DFT results

r2SCAN+rVV10 gives a (1 0 0)-oriented surface of tetragonal manganese rhodium antimonide MnRh2Sb in I4/mmm (4.1 Å film) a computed band gap Eg of 0.00 eV.
r²SCAN gives an Al atom occupying an In lattice site (Al_In) in tetragonal silver indium gallium telluride Ag2InGaTe4 in I-42m (1 in 4) a unit cell dimension a of 6.250 angstrom, a c-axis lattice parameter of 13.08 angstrom, an average distance from the dopant site to its 4 nearest neighbors of 2.681 angstrom and a volume change per atom of -1.235 %.
r²SCAN predicts that cubic intermetallic Nb4Ru8LiIn3 in Pm-3m has a mean density of states in a window of roughly ±0.4 eV centred on EF of 0.556 states/eV per atom and a mixing energy relative to NbRu2Li and NbRu2In in the Fm-3m structure of 16.24 meV atom⁻¹.
r²SCAN gives tetragonal thallium gallium sulfide Tl3GaS4 in I422 an electron effective mass m* of 0.30 m0.
r²SCAN predicts that a neutral Rb vacancy (V_Rb) (site 2 of 3) in monoclinic rubidium potassium copper phosphide Rb3KCu2P2 in Pm (32-atom cell) has an average outward displacement of the defect's nearest neighbors of -0.084 angstrom and a greatest distance moved by any host atom of 0.666 angstrom.
r²SCAN predicts that a (1 0 0)-oriented surface of tetragonal iridium boride IrB in P4/nmm (17.1 Å film) has a surface energy per unit area of 2.39 J/m2.
r2SCAN+rVV10 gives tetragonal ScNi2B2C in I4/mmm a cell volume per atom of 9.9 Å³ per atom.
GGA-PBEsol predicts that a Cd atom occupying an Au lattice site (Cd_Au) in monoclinic lithium gold phosphide LiAuP2 in C2/m (1 in 12) (remark: doubtful) has a substitution energy E_sub of 0.48 eV.
GGA-PBEsol gives a (1 0 0)-oriented surface of tetragonal ordered Mg0.2Zn0.8Se in I-4 (18.0 Å film) an electron affinity of 4.62 eV.
WC gives a (10-11)-oriented surface of rhombohedral ordered Sr0.5Ca0.5Sn3 in R-3m (11.5 Å film) a mean density of states in a window of roughly ±0.2 eV centred on EF of 0.393 states/eV per atom.
r2SCAN+D3(BJ) predicts that ScBi4SbTe9 in Cm has a unit cell dimension a of 21.04 angstrom, a unit-cell edge length b of 4.317 angstrom, a c-axis lattice parameter of 14.49 angstrom, a theoretical density of 7.025 g/cm³, a ⟨dNN⟩ of 3.002 angstrom and a conventional unit cell angle β of 129.4 °.
SevenNet-0 (machine-learned potential) predicts that neutral I on the Ca site (I_Ca) (next to 2 Bi, 2 I and 2 Te) in tetragonal Ca4BiTe2I in I4/mmm (32-atom cell, from the pure elements) has a defect formation energy of 1.58 eV.